DFT results

1. H diffusion along the fcc Rh Σ3[1-10](111) STGB: RPBE (remark: the same calculation in r2SCAN missed its lab check) migration barrier of the interstitial H (along [1-10]) 0.35 eV, migration barrier of the interstitial H (along [11-2]) 0.35 eV
2. H diffusion along the coincidence interface of Rh(111) with Al-terminated α-Al2O3(0001), 3:1 surface unit cells, twist angle 30°, in-plane strain in Al$_{2}$O$_{3}$ of -2.2% and -2.2%: RPBE (remark: the same calculation in r2SCAN missed its lab check; an idealized interface; the cell's two interfaces act on each other across the thin layer) migration barrier of the interstitial H (along [-101]) 0.23 eV, migration barrier of the interstitial H (along [1-21]) 0.23 eV
3. H diffusion in bulk fcc Al: DFT-PBEsol (remark: the same calculation in r2SCAN missed its lab check) migration barrier of the interstitial H 0.17 eV
4. H diffusion along the Σ3(111)[1-10] symmetric tilt GB in bcc Mo: DFT-PBEsol (remark: the same calculation in r2SCAN missed its lab check) migration barrier of the interstitial H (along [1-10]) 0.64 eV, migration barrier of the interstitial H (along [11-2]) 0.64 eV